Q: What does PBEsol give for Pb(In) (next to 3 As and 1 Sb) in ordered In₀.₅Ga₀.₅As₀.₆₂₅Sb₀.₃₇₅ [Amm2, #38] (with 25% lead)?
A: The theoretical energy gap between occupied and unoccupied states is 0.000 eV.

Q: What does LDA give for the (010) surface of Sc3As2S [Immm] (5.3 Å film)?
A: The theoretical E_gap is 0.00 eV.